First-principles data

## tetragonal Cu3ScY2 in P4/mmm, tetragonal
GGA-PBEsol results
electronic DOS in a window of about ±0.4 eV centered on the Fermi energy: 0.767 states/eV per atom

## triclinic CoFe5 in P-1, triclinic
r²SCAN results
bulk modulus B0: 186 GPa

## orthorhombic Nb3TaO8F4 in Pmm2, orthorhombic
r²SCAN results
ΔEf: -3.1 eV atom⁻¹

## FeCoPt2 in I4/mmm
SevenNet-l3i5 (machine-learned potential) results
ΔEf: -0.2 eV atom⁻¹

## monoclinic YHOSe in P21/m, monoclinic, (010)-oriented surface, 11.8 Å film
LDA results
ionization potential: 5.1 eV

## Mo6IrCu in Pm-3, Pt substituting for Cu, 1 in 4
GGA-PBEsol results
ΔE_sub: -1.0 eV

## tetragonal Al6Ag2NiCo3 in I4mm, tetragonal
GGA-PBEsol results
bulk modulus B0: 148 GPa

## orthorhombic WTaN2 in Cmc21, orthorhombic, Hf_Ta, 1 in 8
optB88-vdW results
electronic DOS in a window of about ±0.4 eV centered on the Fermi energy: 0.384 states/eV per atom

## TaBa2As3, (100)-oriented slab, about 13 Å thick (on the ordered crystal's own axes), with P for the outermost As
optPBE-vdW results
WF: 2.6 eV

## PtCu6Zn in P-6m2
r²SCAN results
electronic DOS in a window of about ±0.4 eV centered on the Fermi energy: 0.330 states/eV per atom

## CaMg5Y4 in P4/mmm
PET-OMAD-S (machine-learned potential) results
remark: without LO-TO splitting
highest optical phonon frequency at Γ: 222 cm⁻¹

## trigonal Rh2CaO6 in P-31m, trigonal, neutral Rh_i, 27-atom cell, from the pure elements
OFR2 results
remark: doubtful: it includes the strain energy of another functional's geometry
defect formation energy: -1.7 eV

## hexagonal CuLaO2 in P63/mmc, hexagonal, Ni_Cu, 1 in 8
MS1 results
total magnetization of the cell: 1 μ_B
maximum spin magnetic moment on a single atom: 0.840 μ_B

## rhombohedral ZnPd4Sc2Y in R-3m, rhombohedral, (11-20)-oriented surface, 4.6 Å film
HISS results
calculated Eg: 0.0 eV

## monoclinic IrRh3Ge4 in Pm, monoclinic, neutral V_Ge (site 4 of 4), 32-atom cell
vdW-DF-cx results
electronic DOS in a window of about ±0.4 eV centered on the Fermi energy: 0.513 states/eV per atom

## orthorhombic TaGaO4 in Cmmm, orthorhombic, F_O (next to 1 Ga and 2 Ta), 1 in 16
r²SCAN results
total magnetization of the cell: 1 μ_B
maximum spin magnetic moment on a single atom: 0.195 μ_B